Calculated properties

| Crystal | Symmetry | Case | Method | Remark | E_surf [J/m^2] |
|---|---|---|---|---|---|
| (1 0 0)-oriented Rb₂PBr₅ surface | I4mm | 19.3-Å-thick slab | mBEEF | doubtful: it includes the strain energy of another functional's geometry | 0.1 |
| (101̄0)-oriented PbNiF₆ surface | R3̄ | 4.5-Å-thick slab | HSE06 | - | 0.3 |